Calculated properties

Nb_Mo defect 1.1 Å beneath the Si-terminated surface of tetragonal MoSi2(112)
functional: BEEF-vdW on rescaled rev-vdW-DF2 geometries
remark: the same calculation in rev-vdW-DF2 missed its lab check on pure metals
substitution energy (Nb taken from solid Nb, Mo returned to solid Mo): 0.06 eV
segregation energy (from the like site 5.0 Å deep, negative if this site is favored): -0.24 eV